Simulation summary

hybrid DFT (HSE06) predicts that RbSm(CO$_3$)$_2$(001) (space group No. 15) (top layer O, then O and O, from the bulk band edges) (remark: 4f levels left out) has an electron affinity (EA) of 1.46 eV. r²SCAN with HSE06 band edges gives a Cu interstitial in Cu$_2$GeS$_3$ (space group No. 44) (in the growth regime where the defect forms most readily) a formation energy (charge +1, Fermi level at VBM) of 1.17 eV, a formation energy (charge 0, Fermi level at VBM) of 1.79 eV and a formation energy (charge -1, Fermi level at VBM) of 2.96 eV.